DFT results

When melt-quenched amorphous Hf0.87Ta0.13O2.06 is calculated with r2SCAN+rVV10 (remark: a learned potential made the glass), the mass density is 9.252 g cm⁻³, the Young's modulus (Y) is 134 GPa, the avg. CN of cations is 6.42, the mean bond distance is 2.097 Å and the energy of formation is -3.62 eV atom⁻¹.